Computed values

crystal	system	theory	remark	initial-state Zn 1s core-level shift (CLS) from the mean Zn binding energy in the defect-free film [eV]	initial-state contribution to the Zn 1s binding energy shift, referenced to the same atom with no defect present [eV]
amorphous In-Zn oxide (In:Zn = 2:1)	Zn atom (bonded to 4 O; to 5 O without the defect; 3.71 Å from the defect) at an O vacancy holding one H (charge +1; as H on metal; the missing O was bonded to 4 In; nearest metals In at 2.1 Å, In at 2.2 Å, In at 2.4 Å, In at 2.8 Å and Zn at 3.7 Å)	DFT (r2SCAN)	not checked against measurements; a learned potential made the glass; the structure isn't a minimum in HSE06; without the cell's charged background, about 0.2 eV higher per unit of positive charge; with the core hole its sign may differ	0.14	0.14
amorphous multicomponent oxide with In, Ga and Zn cations in a mole ratio of 2:1:3	Zn atom (bonded to 4 O; 3.17 Å from the defect) at an O vacancy (charge 0; the missing O was bonded to 1 In and 3 Zn; nearest metals In at 1.4 Å, Zn at 1.9 Å, Zn at 2.0 Å, Zn at 2.2 Å and Zn at 3.2 Å)	DFT (r2SCAN)	not checked against measurements; a learned potential made the glass; with the core hole its sign may differ	-0.13	0.19
amorphous GaZnO_x (Ga/Zn = 2/1)	Zn atom (bonded to 4 O; 2.98 Å from the defect) at interstitial H (charge -1; as H on metal; nearest metals Ga at 1.6 Å, Zn at 1.8 Å, Zn at 3.0 Å, Ga at 3.4 Å and Ga at 3.4 Å)	DFT (r2SCAN)	not checked against measurements; a learned potential made the glass; usually not the lowest form at this charge; without the cell's charged background, about 0.2 eV higher per unit of positive charge; with the core hole its sign may differ	-0.47	-0.26
amorphous GaZnO_x (Ga/Zn = 1/1)	Zn atom (bonded to 4 O; 3.89 Å from the defect) at an O vacancy holding one H (charge +1; as H on metal; the missing O was bonded to 1 Ga and 3 Zn; nearest metals Zn at 1.7 Å, Zn at 2.0 Å, Ga at 2.1 Å, Zn at 2.9 Å and Ga at 3.4 Å)	DFT (r2SCAN)	not checked against measurements; a learned potential made the glass; without the cell's charged background, about 0.2 eV higher per unit of positive charge; with the core hole its sign may differ	0.14	-0.05
amorphous InZnO_x (In/Zn = 1/2)	Zn atom (bonded to 4 O; 3.26 Å from the defect) at an O vacancy (charge 0; the missing O was bonded to 2 In and 2 Zn; nearest metals Zn at 2.1 Å, Zn at 2.2 Å, In at 2.3 Å, In at 2.6 Å and Zn at 3.3 Å)	DFT (r2SCAN)	not checked against measurements; a learned potential made the glass; with the core hole its sign may differ	0.17	0.09
amorphous In-Ga-Zn oxide (In:Ga:Zn = 1:3:6)	Zn atom (bonded to 4 O; 3.79 Å from the defect) at an O vacancy holding two H (charge 0; as two H on metals; the missing O was bonded to 4 Zn; nearest metals Zn at 1.8 Å, Zn at 2.1 Å, Zn at 2.4 Å, Zn at 2.8 Å and Ga at 3.4 Å)	DFT (r2SCAN)	not checked against measurements; a learned potential made the glass; with the core hole its sign may differ	0.06	0.12
amorphous multicomponent oxide with In, Ga and Zn cations in a mole ratio of 10:1:1	Zn atom (bonded to 5 O; 3.36 Å from the defect) at interstitial H (charge +1; as a hydroxyl; nearest metals In at 2.5 Å, In at 2.6 Å, In at 2.6 Å, In at 2.7 Å and In at 3.2 Å)	DFT (r2SCAN)	not checked against measurements; a learned potential made the glass; without the cell's charged background, about 0.2 eV higher per unit of positive charge; with the core hole its sign may differ	-0.15	0.22
amorphous InZnO_x (In/Zn = 1/5)	Zn atom (neighbours O at 1.87, 1.94, 1.95 and 2.41 Å; nearest metal Zn at 2.58 Å; 2.34 Å from the defect) at an O vacancy (charge +2; the missing O was bonded to 1 In and 3 Zn; nearest metals Zn at 2.2 Å, In at 2.3 Å, Zn at 2.3 Å, Zn at 2.5 Å and Zn at 3.3 Å)	DFT (r2SCAN)	not checked against measurements; a learned potential made the glass; without the cell's charged background, about 0.2 eV higher per unit of positive charge; with the core hole its sign may differ	0.66	1.03
amorphous Ga-Zn oxide (Ga:Zn = 1:5)	Zn atom (with a share of the trapped electrons; neighbours O at 2.01 and 2.04 Å; H at 1.77 Å; nearest metal Ga at 2.41 Å; 1.25 Å from the defect) at an O vacancy with one H 2.3 Å away (charge -1; as H on metal; the missing O was bonded to 1 Ga and 3 Zn; the metals nearest to the vacant site are Zn at 1.3 Å, Ga at 1.5 Å, Zn at 2.0 Å, Zn at 2.4 Å and Zn at 3.5 Å)	DFT (r2SCAN)	not checked against measurements; a learned potential made the glass; metals trap two of the electrons, and in HSE06 such forms are almost never as stable as charge +1; without the cell's charged background, about 0.2 eV higher per unit of positive charge; with the core hole its sign may differ	1.15	1.27
amorphous multicomponent oxide with In, Ga and Zn cations in a mole ratio of 2:1:2	Zn atom (with a share of the trapped electrons; neighbours O at 1.95, 2.00 and 2.24 Å; nearest metal In at 2.56 Å; 4.37 Å from the defect) at interstitial H (charge -1; as a hydroxyl; nearest metals Zn at 2.4 Å, Zn at 2.5 Å, In at 2.7 Å, In at 2.9 Å and In at 3.0 Å)	DFT (r2SCAN)	not checked against measurements; a learned potential made the glass; it may ionize in a larger cell; metals trap two of the electrons, and in HSE06 such forms are almost never as stable as charge +1; includes a lasting rearrangement of the glass; without the cell's charged background, about 0.2 eV higher per unit of positive charge; with the core hole its sign may differ	0.54	0.52
amorphous Ga-Zn oxide (Ga:Zn = 1:2)	Zn atom (bonded to 4 O; 4.00 Å from the defect) at an O vacancy holding two H (charge 0; as two H on metals; the missing O was bonded to 2 Ga and 1 Zn; nearest metals Zn at 1.7 Å, Ga at 2.3 Å, Ga at 2.3 Å, Zn at 3.4 Å and Ga at 3.4 Å)	DFT (r2SCAN)	not checked against measurements; a learned potential made the glass; with the core hole its sign may differ	-0.05	-0.03
amorphous multicomponent oxide with In, Ga and Zn cations in a mole ratio of 1:1:2	Zn atom (bonded to 4 O; 3.96 Å from the defect) at an O vacancy (charge 0; the missing O was bonded to 1 Ga and 3 Zn; nearest metals Ga at 1.4 Å, Zn at 1.7 Å, Zn at 1.7 Å, Zn at 2.3 Å and Zn at 3.3 Å)	DFT (r2SCAN)	not checked against measurements; a learned potential made the glass; with the core hole its sign may differ	-0.22	0.01
am-InGaZnO4	Zn atom (bonded to 4 O; to 5 O without the defect; 2.38 Å from the defect) at an O vacancy with one H 3.5 Å away (charge -1; as H on metal; the missing O was bonded to 3 In and 1 Zn; the metals nearest to the vacant site are Zn at 1.5 Å, Zn at 1.7 Å, Zn at 1.8 Å, Zn at 2.4 Å and Zn at 3.2 Å)	DFT (r2SCAN)	not checked against measurements; a learned potential made the glass; metals trap two of the electrons, and in HSE06 such forms are almost never as stable as charge +1; includes a lasting rearrangement of the glass; without the cell's charged background, about 0.2 eV higher per unit of positive charge; with the core hole its sign may differ	0.20	0.03
amorphous In-Ga-Zn oxide (In:Ga:Zn = 1:4:1)	Zn atom (bonded to 4 O; 3.10 Å from the defect) at interstitial H (charge -1; as H on metal; nearest metals In at 1.9 Å, Ga at 1.9 Å, Zn at 2.6 Å, Ga at 2.8 Å and Zn at 3.1 Å)	DFT (r2SCAN)	not checked against measurements; a learned potential made the glass; usually not the lowest form at this charge; includes a lasting rearrangement of the glass; without the cell's charged background, about 0.2 eV higher per unit of positive charge; with the core hole its sign may differ	0.06	0.07
amorphous In-Ga-Zn oxide (In:Ga:Zn = 1:2:1)	Zn atom (bonded to 4 O and 1 H; to 4 O without the defect; 1.94 Å from the defect) at an O vacancy with one H 3.9 Å away (charge -1; as H on metal; the missing O was bonded to 1 In and 2 Ga; the metals nearest to the vacant site are In at 1.4 Å, Ga at 1.7 Å, Zn at 2.2 Å, Ga at 2.8 Å and Zn at 3.6 Å)	DFT (r2SCAN)	not checked against measurements; a learned potential made the glass; metals trap two of the electrons, and in HSE06 such forms are almost never as stable as charge +1; without the cell's charged background, about 0.2 eV higher per unit of positive charge; with the core hole its sign may differ	0.29	0.07
amorphous multicomponent oxide with In, Ga and Zn cations in a mole ratio of 5:1:3	Zn atom (bonded to 4 O; 3.21 Å from the defect) at an O vacancy holding one H (charge -1; as H on metal; the missing O was bonded to 2 In, 1 Ga and 1 Zn; nearest metals Ga at 1.8 Å, In at 2.1 Å, In at 2.2 Å, Zn at 2.2 Å and In at 3.5 Å)	DFT (r2SCAN)	not checked against measurements; a learned potential made the glass; it may ionize in a larger cell; metals trap two of the electrons, and in HSE06 such forms are almost never as stable as charge +1; without the cell's charged background, about 0.2 eV higher per unit of positive charge; with the core hole its sign may differ	-0.07	0.03